B2GP-PLYP-D3(BJ)//ωB97X-D3(BJ) predicts that the gas-phase dissociative ionization e⁻ + V(NtBu)I3 → V(NtBu)I2 + I⁺ + 2 e⁻ (remark: not checked against measurements; the double hybrid and the other functionals disagree; includes a large, rough spin-orbit shift; spin-contaminated) has a thermochemical threshold at 0 K of 14.19 eV.
ωB97M-V//ωB97X-D3(BJ) gives the gas-phase ion-pair formation e⁻ + LaCl2(OtBu) → LaCl2⁺ + OtBu⁻ + e⁻ (remark: not checked against measurements) a thermochemical threshold at 0 K of 9.24 eV.
PBE0-D3(BJ)//ωB97X-D3(BJ) predicts that the gas-phase dissociative electron attachment e⁻ + Y(NH2)(OiPr)2 → Y(NH2)(OiPr) + OiPr⁻ (remark: not checked against measurements) has a thermochemical threshold at 0 K of 3.04 eV.
ωB97M-V//ωB97X-D3(BJ) gives the gas-phase ion-pair formation e⁻ + InCl2(iPr-amd) → InCl2⁻ + iPr-amd⁺ (rearranged) + e⁻ (iPr-amd: N,N'-diisopropylacetamidinato) (remark: not checked against measurements) a thermochemical threshold at 0 K of 5.89 eV.
PBE0-D3(BJ)//ωB97X-D3(BJ) gives the gas-phase dissociative ionization e⁻ + MnCp(CO)2(NCMe) → MnCp(CO)(NCMe) + CO⁺ + 2 e⁻ (NCMe: acetonitrile) (remark: not checked against measurements; the double hybrid and the other functionals disagree; a ground state's spin is unsure) a thermochemical threshold at 0 K of 15.58 eV.
CCSD(T)//ωB97X-D3(BJ) predicts that the electron-induced cleavage of a free WF₅(OH) molecule into neutral WF₅, the OH⁺ fragment ion and 2 outgoing electrons (remark: not checked against measurements) has a thermochemical threshold at 0 K of 17.04 eV.
B2GP-PLYP-D3(BJ)//ωB97X-D3(BJ) predicts that the gas-phase dissociative electron attachment e⁻ + CrCp(OH) → Cr(OH) + Cp⁻ (remark: not checked against measurements) has a thermochemical threshold at 0 K of 1.55 eV.
r2SCAN-D4//ωB97X-D3(BJ) gives gas-phase dissociative attachment (e + Mn(SiH₃)(CO)₄ → CO + Mn(SiH₃)(CO)₃⁻) (remark: not checked against measurements; the double hybrid and the other functionals disagree; a ground state's spin is unsure) a thermochemical threshold at 0 K of -0.36 eV.
CCSD(T)//ωB97X-D3(BJ) predicts that the gas-phase dissociative electron attachment e⁻ + Ag(dmae) → Ag + dmae⁻ (dmae: 2-dimethylaminoethoxo) (remark: not checked against measurements) has a thermochemical threshold at 0 K of 0.52 eV.
ωB97M-V//ωB97X-D3(BJ) gives the gas-phase dissociative ionization e⁻ + MgCl(NiPr2) → Mg(NiPr2) + Cl⁺ + 2 e⁻ (remark: not checked against measurements) a thermochemical threshold at 0 K of 18.03 eV.
B2GP-PLYP-D3(BJ)//ωB97X-D3(BJ) predicts that the gas-phase dissociative electron attachment e⁻ + GeF(hmds) → GeF + hmds⁻ (hmds: bis(trimethylsilyl)amido) (remark: not checked against measurements) has a thermochemical threshold at 0 K of 1.59 eV.
CCSD(T)//ωB97X-D3(BJ) predicts that the gas-phase dissociative ionization e⁻ + SnMe3(O2CH) → SnMe3 + O2CH⁺ (rearranged) + 2 e⁻ (remark: not checked against measurements) has a thermochemical threshold at 0 K of 11.87 eV.
B2GP-PLYP-D3(BJ)//ωB97X-D3(BJ) predicts that the gas-phase dissociative ionization e⁻ + SnCl2(NMe2) → SnCl2 + NMe2⁺ (rearranged) + 2 e⁻ (remark: not checked against measurements) has a thermochemical threshold at 0 K of 6.79 eV.
ωB97M-V//ωB97X-D3(BJ) predicts that the gas-phase ion-pair formation e⁻ + Co(MeCp)(chd) → Co(chd)⁺ + MeCp⁻ + e⁻ (chd: 1,3-cyclohexadiene) (remark: not checked against measurements) has a thermochemical threshold at 0 K of 8.10 eV.
ωB97M-V//ωB97X-D3(BJ) predicts that the gas-phase ion-pair formation e⁻ + S(OH)(OtBu) → S(OH)⁻ + OtBu⁺ (rearranged) + e⁻ (remark: not checked against measurements) has a thermochemical threshold at 0 K of 7.08 eV.
PBE0-D3(BJ)//ωB97X-D3(BJ) predicts that the gas-phase ion-pair formation e⁻ + MnCp(CO)2(N2) → MnCp(CO)(N2)⁻ + CO⁺ + e⁻ (remark: not checked against measurements; the double hybrid and the other functionals disagree) has a thermochemical threshold at 0 K of 14.80 eV.